Calculations on a surface Ga atom (bonded to 3 N, and to C of the adsorbate; 0.1 Å above the adsorbate-free surface's top heavy atom; one of 2 alike) beside reacted AlMe3 (split into CH3Al (on Ga and N) and 2 × CH3 (on Ga)) on bare GaN(10-10) (coverage 1.01 per nm²) with HSE06 ΔSCF on r²SCAN+rVV10 geometries (remark: its lab check passed, but had no case like this; other products may be lower) yield a ΔBE(Ga 2p3/2) vs. the substrate peak of 0.03 eV.